Simulation summary

Within r2SCAN, ZnRhNi in P-3m1, trigonal is found to have a real part of the dielectric function at 633 nm of -5.7 and an Im(ε) at 633 nm of 29.
Within r2SCAN, IrBa in P6_3/mmc, hexagonal is found to have a real part of the dielectric function at 633 nm of -2.7 and an Im(ε) at 633 nm of 9.0.
AlPt3La2Si4 in P-4m2, tetragonal was studied in r2SCAN, where its real part of the dielectric function at 633 nm equals 3.1 and its Im(ε) at 633 nm equals 14.
Within r2SCAN, In2Ba in Imma, orthorhombic is found to have a real part of the dielectric function at 633 nm of 2.9 and an Im(ε) at 633 nm of 31.